Within r2SCAN+rVV10 shifted to the HSE06 gap, tetragonal CuInGa4Te8 in P-42m, #111 is found to have a calculated E_onset − Eg of 0.19 eV, a direct-transition absorption onset at α = 10 × 10⁴ cm⁻¹ of 2.00 eV, a direct absorption coefficient at 589 nm of 10 per μm and a limiting efficiency of a 0.5-micrometre-thick solar cell based on the direct absorption spectrum of 27.3 %.
Within r2SCAN+rVV10 shifted to the HSE06 gap, orthorhombic BaCaSnSb2 in Cmc2_1, #36 is found to have a calculated E_onset − Eg of 0.02 eV, a direct-transition absorption onset at α = 10 × 10⁴ cm⁻¹ of 0.98 eV, a direct absorption coefficient at 589 nm of 42 per μm and a limiting efficiency of a 0.5-micrometre-thick solar cell based on the direct absorption spectrum of 6.4 %.
monoclinic Ca2AcPaP4 in P2/m, #10 was studied in r2SCAN+rVV10 shifted to the HSE06 gap, where its calculated E_onset − Eg equals 0.29 eV, its direct-transition absorption onset at α = 10 × 10⁴ cm⁻¹ equals 1.56 eV, its direct absorption coefficient at 589 nm equals 32 per μm and its limiting efficiency of a 0.5-micrometre-thick solar cell based on the direct absorption spectrum equals 19.1 %.
Within r2SCAN+U shifted to the HSE06 gap, triclinic MgFe3(PO4)3 in P1, #1 is found to have a calculated E_onset − Eg of 1.41 eV, a direct-transition absorption onset at α = 10 × 10⁴ cm⁻¹ of 3.86 eV, a direct absorption coefficient at 589 nm of 0.089 per μm and a limiting efficiency of a 0.5-micrometre-thick solar cell based on the direct absorption spectrum of 3.3 %.
rhombohedral Ba3Al3P5 in R-3c, #167 was studied in r2SCAN+rVV10 shifted to the HSE06 gap, where its calculated E_onset − Eg equals 0.14 eV, its direct-transition absorption onset at α = 10 × 10⁴ cm⁻¹ equals 2.67 eV, its direct absorption coefficient at 589 nm equals 0.00 per μm and its limiting efficiency of a 0.5-micrometre-thick solar cell based on the direct absorption spectrum equals 16.2 %.
LaBiMn2O6 in Pmc21 was studied in r2SCAN+U shifted to the HSE06 gap, where its calculated E_onset − Eg equals 0.89 eV, its direct-transition absorption onset at α = 10 × 10⁴ cm⁻¹ equals 2.63 eV, its direct absorption coefficient at 589 nm equals 0.086 per μm and its limiting efficiency of a 0.5-micrometre-thick solar cell based on the direct absorption spectrum equals 10.0 %.
Within r2SCAN shifted to the HSE06 gap + spin-orbit coupling, FrAlPo2 in C2/c is found to have a calculated E_onset − Eg of 0.20 eV, a direct-transition absorption onset at α = 10 × 10⁴ cm⁻¹ of 2.38 eV, a direct absorption coefficient at 589 nm of 3.7 per μm and a limiting efficiency of a 0.5-micrometre-thick solar cell based on the direct absorption spectrum of 22.8 %.
orthorhombic Pr3OsO7 in Cmcm, #63 was studied in r2SCAN shifted to the HSE06 gap (remark: 4f levels left out), where its calculated E_onset − Eg equals 0.17 eV, its direct-transition absorption onset at α = 10 × 10⁴ cm⁻¹ equals 2.91 eV, its direct absorption coefficient at 589 nm equals 0.00 per μm and its limiting efficiency of a 0.5-micrometre-thick solar cell based on the direct absorption spectrum equals 8.8 %.
triclinic CsPa2Br8 in P-1, #2 was studied in r2SCAN+rVV10 shifted to the HSE06 gap, where its calculated E_onset − Eg equals 0.01 eV, its direct-transition absorption onset at α = 10 × 10⁴ cm⁻¹ equals 4.49 eV, its direct absorption coefficient at 589 nm equals 0.26 per μm and its limiting efficiency of a 0.5-micrometre-thick solar cell based on the direct absorption spectrum equals 19.7 %.
Within r2SCAN shifted to the HSE06 gap + spin-orbit coupling, LiPaN2 in I41/amd is found to have a calculated E_onset − Eg of 0.19 eV, a direct-transition absorption onset at α = 10 × 10⁴ cm⁻¹ of 3.32 eV, a direct absorption coefficient at 589 nm of 0.00 per μm and a limiting efficiency of a 0.5-micrometre-thick solar cell based on the direct absorption spectrum of 10.0 %.
Within r2SCAN+rVV10 shifted to the HSE06 gap, triclinic C30H22Cl6N6Pd in P-1, #2 is found to have a calculated E_onset − Eg of 0.04 eV, a direct-transition absorption onset at α = 10 × 10⁴ cm⁻¹ of 2.53 eV, a direct absorption coefficient at 589 nm of 0.00 per μm and a limiting efficiency of a 0.5-micrometre-thick solar cell based on the direct absorption spectrum of 12.3 %.
rhombohedral K2HgUI6 in R3, #146 was studied in r2SCAN+U shifted to the HSE06 gap, where its calculated E_onset − Eg equals 0.13 eV, its direct-transition absorption onset at α = 10 × 10⁴ cm⁻¹ equals 3.56 eV, its direct absorption coefficient at 589 nm equals 2.2 per μm and its limiting efficiency of a 0.5-micrometre-thick solar cell based on the direct absorption spectrum equals 16.2 %.